Calculated properties

Compound  Symmetry  Case  Theory  Remark  Einstein frequency along the stiffest axis (all other atoms fixed) [cm-1]  ν̃_E (intermediate-stiffness axis, all other atoms fixed) [cm-1]  Einstein-oscillator wavenumber ν̃_E for one atom vibrating along its axis of smallest force constant in an otherwise rigid lattice [cm-1]
low quartz (silicon dioxide)  -  pair made of C on the O site and Zr on the Si site (CO–ZrSi), charge +2, C1 symmetry, atom: the defect's C, with 1 O, 1 Si and 1 Zr as neighbours  r2SCAN meta-GGA  -  1254  601  441
zircon-type hafnium orthosilicate  -  pair made of N on the O site and the H interstitial (N_O–Hᵢ), charge 0, C1 symmetry, atom: the defect's H, with 1 N and 1 Hf as neighbours  r2SCAN meta-GGA  -  3264  1112  753
α-Al2O3  R-3c  interstitial H next to interstitial H, charge 0, Ci symmetry, atom: the other of the defect's two H, with 1 H as neighbours  r2SCAN meta-GGA  -  3443  1231  792
4H-silicon carbide  P6₃mc, hexagonal  pair made of B on the C site and the O interstitial (B_C–Oᵢ), 4H polytype, charge -1, Cs symmetry, atom: the defect's O, with 1 B and 2 Si as neighbours  r2SCAN meta-GGA  -  1068  529  210
2H-tungsten diselenide  -  pair made of N on the Se site and the H interstitial (N_Se–Hᵢ), 2H polytype, at the measured lattice, charge 0, C3v symmetry, atom: the defect's H, with 1 N as neighbours  r2SCAN meta-GGA  -  3343  880  874
β-silicon nitride  P6₃/m, hexagonal  pair made of the O interstitial and the O interstitial (Oᵢ–Oᵢ), charge -2, C1 symmetry, atom: the defect's N, with 1 N and 2 Si as neighbours  r2SCAN meta-GGA  the defect has a further local mode, which wasn't calculated  976  778  444
monoclinic zirconium oxide  P2₁/c, monoclinic  pair made of C on the O site and C on the O site (CO–CO), charge +4, at a 3-fold site of O, C1 symmetry, atom: one of the defect's two C, with 1 C, 4 Zr and 5 O as neighbours  r2SCAN meta-GGA  -  1184  482  455
baddeleyite-type hafnium dioxide  -  pair made of the N interstitial and the N interstitial (Nᵢ–Nᵢ), charge 0, C1 symmetry, atom: one of the defect's two N, with 1 N and 3 Hf as neighbours  r2SCAN meta-GGA  -  1505  554  320
2H-molybdenum(IV) sulfide  -  pair made of F on the S site and the H interstitial (F_S–Hᵢ), 2H polytype, at the measured lattice, charge 0, Cs symmetry, atom: the defect's F, with 1 H, 2 Mo and 2 S as neighbours  r2SCAN meta-GGA  -  354  338  314
β-gallia  C2/m, monoclinic  pair made of C on the O site and the H interstitial (C_O–Hᵢ), charge -1, at a 3-fold site of O, Cs symmetry, atom: the defect's H, with 1 C as neighbours  r2SCAN meta-GGA  -  3065  883  849
cubic diamond (carbon)  -  H interstitial (Hᵢ), charge +1, C1 but nearly C2 symmetry, atom: the defect's H, with 2 C as neighbours  r2SCAN meta-GGA  -  3039  1627  410
diamond cubic silicon  Fd-3m, cubic  pair made of As on a lattice site and the C interstitial (As_Si–Cᵢ), charge +1, C1 symmetry, atom: the defect's C, with 3 Si as neighbours  r2SCAN meta-GGA  -  888  801  215